When Ba2LaTaO6 (C2/m) is calculated with r2SCAN with the gap of HSE06, with independent particles, the highest principal refractive index at 633 nm is 2.06. We ran DFT (r2SCAN) on Nd3Cu4Si4 (Immm) and found that its resistivity at 300 K is 31.4 μΩ cm. We ran r2SCAN+rVV10 on MgAu2 (Pnma) and found that its energy of formation is -0.45 eV per atom. When Zn2PI (I-42d) is calculated with Boltzmann equation in r2SCAN, the share of the lattice thermal conductivity that is tunnelling between modes at 300 K by the Boltzmann equation in r2SCAN is 17.08 %, the ratio of the best direction's lattice thermal conductivity to the worst's at 300 K by the Boltzmann equation in r2SCAN is 1.07, the lattice thermal conductivity in its worst direction at 300 K by the Boltzmann equation in r2SCAN is 1.07 W/(m K), the mean width of the phonons, as a share of their frequency, at 300 K by the Boltzmann equation in r2SCAN is 4.22 % and the mean lattice thermal conductivity in r2SCAN at 300 K is 1.09 W/(m K).